Simulation summary

* Ca2PtNi3 (R-3m), neutral C interstitial, 24-atom cell, from the pure elements: PET-OMat-S (machine-learned potential) E$_{form}$ 0.26 eV
* V2MoMn (Fm-3m), Ti substituting for V, 6.25% Ti: HSE06 average DOS within approximately ±0.4 eV of the Fermi level 0.543 states/eV per atom
* rhombohedral SrNiCu$_{2}$ intermetallic (R3m), (11$\bar{2}$0) slab, film thickness 8.2 Å: MS1 average DOS within approximately ±0.2 eV of the Fermi level 0.464 states/eV per atom
* orthorhombic strontium lead oxide Sr$_{5}$Pb$_{3}$O$_{8}$ (Imm2): r2SCAN+rVV10 (remark: doubtful: the cell and its end members may not have kept one structure) formation energy referenced to the Pbcm phases of PbO and SrO 27.05 meV atom⁻¹
* triclinic InGa$_{4}$BP$_{6}$ (P1), substitutional Pb on the Ga site (site 1 of 4), site fraction 1/8: r²SCAN calculated electronic gap between occupied and empty levels 0.000 eV
* tetragonal CaRuSn intermetallic (P4/nmm), (100) slab, film thickness 6.8 Å: BLYP (remark: doubtful: it includes the strain energy of another functional's geometry) specific surface energy 0.79 J/m²
* monoclinic PdGeS$_{3}$ (C2/m), substitutional Bi on the Ge site, site fraction 1/6: HSE06 (remark: doubtful) calculated largest spacing between adjacent energy levels near the Fermi level 0.739 eV
* FePd2SeS (Ima2): PBEsol+DMFT maximum dynamically screened moment of a d shell in the paramagnetic state 0.490 μ_B, maximum equal-time d-shell moment 1.843 μ_B, mass enhancement factor 1.521
* tetragonal sodium indium bromide Na$_{4}$InBr$_{5}$(100) surface (I4/m), film thickness 19.2 Å: HSE06 calculated energy gap 3.04 eV
* tetragonal Ti$_{2}$Ir intermetallic (I4/mmm): PET-OMat-S (machine-learned potential) cell volume per atom 15.5 A^3/atom
* V$_{2}$AlC MAX phase (P6$_{3}$/mmc), substitutional Mn on the Al site, site fraction 1/8: mBEEF average DOS within approximately ±0.4 eV of the Fermi level 0.561 states/eV per atom, near-E$_{F}$ spin polarization -4.49 %, net spin magnetic moment per cell 2.023 μ_B, maximum site-projected spin moment 3.668 μ_B
* AgH3NBr (P21/m), (010) surface, 5.9 Å film: PBEsol VBM depth below vacuum 5.19 eV
* tetragonal niobium palladium antimonide Nb$_{2}$Pd$_{9}$Sb (P4/mmm), neutral Pd-on-Nb antisite, 24-atom supercell, referenced to the pure elements: MACE-MPA-0 (machine-learned potential) E$_{form}$ 0.08 eV
* orthorhombic Hf$_{4}$PdCu intermetallic (Cmmm), substitutional Zn on the Cu site, site fraction 1/6: r²SCAN energy of substitution -0.22 eV
* monoclinic Mg$_{4}$Zn$_{4}$S$_{7}$Se (Pm): r²SCAN calculated largest spacing between adjacent energy levels near the Fermi level 2.744 eV, calculated electronic gap between occupied and empty levels 2.744 eV
* La2W2O9 (P-1): r2SCAN+D3(BJ) ΔH$_{f}$ -3.05 eV atom⁻¹; vs measured: formation enthalpy -3707 kJ/mol, or -2.955 eV/atom
* orthorhombic strontium magnesium tungsten nitride SrMg$_{2}$WN$_{4}$ (Pmn2$_{1}$), neutral N vacancy (3-fold site), 32-atom simulation cell: r²SCAN net spin magnetic moment per cell 1 μ_B, maximum site-projected spin moment 0.193 μ_B
* FeCo2Pt (I-4m2), (100) surface, 3.6 Å film: PBEsol+DMFT maximum dynamically screened moment of a d shell in the paramagnetic state 2.897 μ_B, maximum equal-time d-shell moment 2.996 μ_B
* trigonal Ti$_{5}$Ni$_{7}$ intermetallic (P$\bar{3}$m1), (10$\bar{1}$0) slab, film thickness 4.1 Å: PBEsol E$_{vac}$ − E$_{F}$ 4.19 eV
* tetragonal Ta$_{2}$Cu$_{3}$ intermetallic (I4/mmm), substitutional Ni on the Cu site (next to 8 Cu and 4 Ta), site fraction 1/15: r²SCAN lattice parameter a 2.767 Å, unit-cell edge length c 18.44 Å, ⟨d⟩ from the doped site to its 12 NNs 2.649 Å, ΔV$_{atom}$/V$_{atom}$ -0.361 %
* rhombohedral Sc$_{4}$PdAu$_{2}$Ga intermetallic (R$\bar{3}$m): LDA average DOS within approximately ±0.4 eV of the Fermi level 0.781 states/eV per atom
* WGe2 (I4/mmm), Cu substituting for Ge, 1 in 18: HSE06 average DOS within approximately ±0.4 eV of the Fermi level 0.254 states/eV per atom
* PtPdNi$_{2}$ intermetallic, thin (11$\bar{2}$0)-oriented layer, thickness ≈ 8 Å, Zn substituted for the outermost Pd: PBEsol E$_{vac}$ − E$_{F}$ 4.76 eV
* tetragonal Sr$_{4}$Pt$_{2}$Cd$_{6}$AlGa$_{7}$ (I$\bar{4}$2m): HSE06 cell volume per atom 23.1 A^3/atom